At the r²SCAN+SOC level, rock-salt PuAs shows a magnetic moment per atom of 2.40 Bohr magnetons per atom. Measurements on it find a saturation moment per atom of 0.175 μB.